## Ac$_{2}$HgO$_{2}$ (#139)
r2SCAN+rVV10 results
average volume per atom: 24.4 A^3/atom

## Hf$_{2}$TiZn$_{5}$ (#139)
DFT (r2SCAN) results
average volume per atom: 16.0 A^3/atom

## Sr$_{3}$Mg$_{5}$Zn$_{6}$ (#71)
DFT (r2SCAN) results
average volume per atom: 23.7 A^3/atom

## Mg2Ti2Pt3 (R3m)
DFT (r2SCAN) results
average volume per atom: 16.9 A^3/atom

## CsVMoF$_{6}$ (#74)
r2SCAN+U results
average volume per atom: 17.3 A^3/atom

## RbNa$_{2}$NiO$_{2}$ (#139)
DFT (r2SCAN) results
average volume per atom: 16.8 A^3/atom

## BaMg$_{2}$In$_{4}$Ga (#166)
DFT (r2SCAN) results
average volume per atom: 27.5 A^3/atom

## MgCrSi2O6 (C2/c)
r2SCAN+U results
average volume per atom: 10.9 A^3/atom

## Pd$_{3}$Au$_{4}$Zn$_{2}$ (#71)
DFT (r2SCAN) results
average volume per atom: 16.1 A^3/atom

## Y$_{2}$NiIn$_{2}$Sn$_{4}$ (#65)
DFT (r2SCAN) results
average volume per atom: 24.1 A^3/atom

## Gd2SeCl4 (C2/c)
DFT (r2SCAN) results
average volume per atom: 25.0 A^3/atom

## Tm4B3C4 (P-1)
DFT (r2SCAN) results
average volume per atom: 12.9 A^3/atom